| Formula | Symmetry | Functional | Mean Ru-site bond distance (CN = 11) [Å] |
|---|---|---|---|
| RuPdPt₆Ge₄ | Pm, No. 6 | GGA-PBEsol | 2.806 |